Computed values

Fr₃HBrF (C2/m, monoclinic) by HSE06 (remark: doubtful: the cell and its end members may not have kept one structure) => mixing energy relative to Fr₃HF₂ and Fr₃HBr₂ in the P3̄m1 structure 46.92 meV/atom